Simulation summary

We ran r2SCAN on the (10-10) surface of HfRh3Ge2 (space group P63/mmc) (3.7 Å film) and found that its workfunction is 4.6 eV. When tetragonal MoRh<sub>5</sub>Ga<sub>4</sub> (space group P4/mmm, #123) is calculated with N12 (remark: doubtful: it includes the strain energy of another functional's geometry), the ΔH<sub>f</sub> is -0.7 eV atom⁻¹. When a neutral Mo-on-Ta antisite in Ta2W3Mo2 (space group C2/m) (28-atom cell, from the pure elements) is calculated with r2SCAN, the formation energy is 0.2 eV. We ran MS-B86bl on Pb incorporated on the Fe sublattice (Pb<sub>Fe</sub>) in L12 FePd<sub>3</sub> (1 in 8) and found that its density of states within about 0.4 eV of the Fermi energy is 0.772 states/eV per atom, its spin polarization ratio near the Fermi energy is -34.93 % and its largest local magnetic moment (spin contribution) is 3.455 μ_B. We ran PBEsol on Cd incorporated on the Mn sublattice (Cd<sub>Mn</sub>) in tetragonal Mn<sub>2</sub>FeGe (space group P4/mmm, #123) (1 in 16) and found that its substitution energy is 1.8 eV. When a neutral N vacancy (site 1 of 3) in Ga4Al2N5P (space group R3) (24-atom cell) is calculated with vdW-DF2, the calculated widest gap in the density of states around E<sub>F</sub> is 0.988 eV and the calculated highest occupied to lowest unoccupied eigenvalue gap is 0.353 eV. When W incorporated on the Cr sublattice (W<sub>Cr</sub>) in cubic MoCr<sub>4</sub>Pt (space group F-43m, #216) (1 in 16) is calculated with BEEF-vdW, the density of states within about 0.4 eV of the Fermi energy is 0.988 states/eV per atom. When orthorhombic YIrZn (space group Cmcm, #63) is calculated with r2SCAN+SOC, the density of states within about 0.2 eV of the Fermi energy is 0.465 states/eV per atom. We ran r2SCAN+D3(BJ) on In substituting for Sn (site 2 of 2) in ZrTaSn2S8 (space group P2/m) (1 in 4) (remark: doubtful: the average over energy may be far from the value at the Fermi level itself, and can even change the other way) and found that its density of states within about 0.4 eV of the Fermi energy is 0.323 states/eV per atom. We ran PBEsol on the (001) facet of monoclinic Ba<sub>2</sub>Cu<sub>4</sub>Zn<sub>5</sub> (space group C2/m, #12) (6.2 Å film) and found that its specific surface energy is 0.8 J m-2. We ran PBEsol on hexagonal PdAg (space group P-6m2, #187) and found that its ΔH<sub>f</sub> is 0.0 eV atom⁻¹. We ran HSE06 on the (100) facet of tetragonal ZrCoBC (space group P4/nmm, #129) (10.1 Å film) and found that its workfunction is 4.3 eV. When neutral antisite Ni on the Ge sublattice (Ni<sub>Ge</sub>) (site 2 of 3) in monoclinic SrNiGe<sub>2</sub> (space group P2/m, #10) (32-atom cell) is calculated with r2SCAN, the density of states within about 0.4 eV of the Fermi energy is 0.477 states/eV per atom. When the (010) facet of orthorhombic MnFe<sub>2</sub>Co<sub>3</sub> (space group Cmmm, #65) (12.0 Å film) is calculated with HSE06, the workfunction is 4.1 eV. We ran LDA on cubic VMn<sub>2</sub>Ga (space group Fm-3m, #225) (remark: doubtful: it includes the strain energy of another functional's geometry) and found that its ΔH<sub>f</sub> is -0.1 eV atom⁻¹. We ran r2SCAN on a neutral Cr vacancy (V<sub>Cr</sub>) in tetragonal CrNi<sub>2</sub> (space group I4/mmm, #139) (27-atom cell) and found that its average displacement of first-nearest-neighbor atoms away from the defect site is -0.007 angstrom and its maximum host-atom displacement Δr<sub>max</sub> is 0.035 angstrom. When N incorporated on the O sublattice (N<sub>O</sub>) (next to 2 Mg and 2 V) in orthorhombic MgV<sub>2</sub>O<sub>4</sub> (space group Imma, #74) (1 in 16) is calculated with AM05, the density of states within about 0.4 eV of the Fermi energy is 0.466 states/eV per atom, the spin polarization ratio near the Fermi energy is 79.72 %, the total magnetization of the cell is 14.99 μ_B and the largest local magnetic moment (spin contribution) is 2.013 μ_B. We ran r2SCAN on the (001) facet of monoclinic Ti<sub>3</sub>Ni<sub>2</sub>Si<sub>4</sub> (space group C2/m, #12) (13.6 Å film) and found that its density of states within about 0.2 eV of the Fermi energy is 0.559 states/eV per atom. We ran HSE12s on the (001) facet of monoclinic Pt<sub>5</sub>PdCu<sub>6</sub> (space group P2/m, #10) (19.5 Å film) and found that its calculated energy gap is 0.0 eV. When orthorhombic La<sub>2</sub>Au<sub>3</sub>Al<sub>4</sub>Si<sub>2</sub> (space group Cmmm, #65) is calculated with PBEsol, the density of states within about 0.4 eV of the Fermi energy is 0.375 states/eV per atom. When a sheet of monoclinic BiSBr (space group P2<sub>1</sub>/m, #11) (3 layers) is calculated with TASK, the E<sub>vac</sub> − E<sub>CBM</sub> is 4.2 eV. When Mg3Rh2Zn4 (space group C2/m) is calculated with SevenNet-l3i5 (machine-learned potential), the ΔH<sub>f</sub> is -0.4 eV atom⁻¹. We ran HISS+SOC on the (001) facet of orthorhombic CoGeTe (space group Pbca, #61) (16.5 Å film) and found that its calculated min. direct gap is 1.169 eV. Experiment gives bulk CoGeTe (orthorhombic, Pbca) a band gap of 0.6 eV (approximate). We ran HSE06 on the (11-20) facet of trigonal ordered Sr<sub>0.5</sub>Ca<sub>0.5</sub>CuP (space group P-3m1, #164) (6.0 Å film) (remark: doubtful: it includes the strain energy of another functional's geometry) and found that its specific surface energy is 1.1 J m-2.